Computed values

LaMn2Si2B in P4/mmm, (101) surface, terminated by half a plane of MnB over Si | r2SCAN meta-GGA | workfunction 4.2 eV
o-MgB12C2, (011) surface, terminated by 2 B over Mg | r2SCAN meta-GGA | surface relaxation Δz of the outer B atoms (relative to the slab center, outward positive) -0.10 Å
Bi10O12(SeO4)3 in C2, missing O atom (VO), 4c position, (x, y, z) = (0.22, 0.28, 0.31), μ_i fixed by equilibrium with the crystal's decomposition products | r²SCAN with HSE06 band edges | defect formation energy E^f for a mid-gap Fermi level 1.65 eV
CdBeS2 in Pna2_1, Be interstitial (Be(i)) | DD-RSH-CAM | trap level E_t − E_v (+2/+1) 2.74 eV | trap depth E_c − E_t (+2/+1) 1.41 eV | trap level E_t − E_v (+1/0) 3.26 eV | trap depth E_c − E_t (+1/0) 0.89 eV | trap level E_t − E_v (0/−1) 3.68 eV | trap depth E_c − E_t (0/−1) 0.47 eV